## a 3-atom Co cluster on 4H-SiC(0001), with one H on each top Si atom, lowest form found, including any reaction with the surface
r2SCAN+rVV10 results
remark: this method missed its lab check; it reacts with the surface, and a lower structure may well be missing
energy gain per atom on clustering of isolated adatoms (positive if clustering is favourable): 0.62 eV
E_bind per atom, free-atom reference (positive = stable): 2.99 eV